Within MACE-MPA-0 (machine-learned potential), PbB2HfS6 (space group R-3) is found to have a lowest optical phonon frequency at Γ (imaginary shown as negative) of 37.29 cm⁻¹.